DFT results

formula, space group, system, measured, functional, remark, result
mitrofanovite Pt₃Te₄, "R-3m, rhombohedral", 600 K, -, r2SCAN+rVV10, -, median speed of heat-carrying phonons along the lowest-κ direction 0.86 km s⁻¹; median relaxation time of heat-carrying phonons along the lowest-κ direction 36 ps
KGdW2O8, C2/c, at 300 K, -, DFT-r2SCAN, -, median free path ℓ of the phonons that carry heat 12 nm; median heat-carrier speed 2.2 km s⁻¹; median phonon lifetime (heat-carrying modes) 5.9 ps
rhombohedral B₆P, "R-3m, rhombohedral", electron transport, -, HSE06 + SOC, -, thermoelectric power at room temperature and a carrier density of 1e+18 cm⁻³ -484 uV/K; thermoelectric power at room temperature and a carrier density of 1e+19 cm⁻³ -289 uV/K; thermoelectric power at room temperature and a carrier density of 1e+20 cm⁻³ -117 uV/K; thermoelectric power at room temperature and a carrier density of 1e+21 cm⁻³ -31 uV/K
triclinic Ca₂P₂O₇·2H₂O, "P-1, triclinic", -, -, DFT-r2SCAN, -, vibrational free energy at 50 K 141 meV atom⁻¹; vibrational free energy at 100 K 140 meV atom⁻¹; vibrational free energy at 200 K 133 meV atom⁻¹; vibrational free energy at 298 K 121 meV atom⁻¹; vibrational free energy at 600 K 55 meV atom⁻¹; vibrational free energy at 1000 K -79 meV atom⁻¹
monoclinic manganese palladium oxide (Mn₂PdO₆), "C2/m, monoclinic", -, -, r2SCAN+U+rVV10, -, 1D u_rms(Mn) at 298 K 0.069 angstrom; 1D u_rms(Pd) at 298 K 0.064 angstrom; 1D u_rms(O) at 298 K 0.077 angstrom
tetragonal KBa₄Sb₃O, "I4/mcm, tetragonal", -, -, r2SCAN+rVV10, -, 1D u_rms(K) at 298 K 0.171 angstrom; 1D u_rms(Ba) at 298 K 0.114 angstrom; 1D u_rms(Sb) at 298 K 0.113 angstrom; 1D u_rms(O) at 298 K 0.120 angstrom
triclinic BaAl₂GeS₆, "P1, triclinic", positive charge carriers (holes), -, HSE06 + SOC, -, peak relaxation-time-normalized power factor at room temperature 14 ×10¹⁰ W/(m K² s); peak relaxation-time-normalized power factor at 600 K 23 ×10¹⁰ W/(m K² s); peak relaxation-time-normalized power factor at 900 K 25 ×10¹⁰ W/(m K² s)
CrMoO4, Cmmm, -, -, DFT-HSE06, -, ion-clamped dielectric constant 6.63; real part of the refractive index 2.57; optical anisotropy Δn 0.362; reflectance in the transparent region below the gap 0.194; electronic dipole polarizability 9.89 Å³ per formula unit
B1 BaO, -, -, zone-centre LO phonon = 425 cm⁻¹ (cubic), DFT-r2SCAN, -, highest polar LO phonon frequency 404 cm-1
cubic Nd-Pt-In compound NdPt₄In, "F-43m, cubic", -, -, DFT-r2SCAN, has imaginary modes; without LO-TO splitting, highest Γ-point phonon frequency 227 cm-1
double perovskite Sr₂GdRuO₆, -, 600 K, -, DFT-r2SCAN, -, κL along a in a single 100 nm grain 1.5 W/(m K); κL ∥ b (within one 100 nm grain) 1.4 W/(m K); c-axis lattice thermal conductivity of a single 100 nm grain 1.5 W/(m K)
NbV2C2, R-3m, -, -, DFT-r2SCAN, -, critical temperature for superconductivity with Coulomb parameter μ* = 0.10 1.2 K; critical temperature for superconductivity with Coulomb parameter μ* = 0.16 0.14 K